crystal & symmetry & theory & shear modulus [GPa] & Young's modulus [GPa] & Poisson's ratio σ & mass density [g/cm³] & modulus of hydrostatic compression [GPa] & universal elastic anisotropy index \\
\hline
Bi4Sn3Ba2 & P-1, No. 2 & r2SCAN+rVV10 & 10.6 & 29.0 & 0.36 & 7.66 & 34.0 & 8.5 \\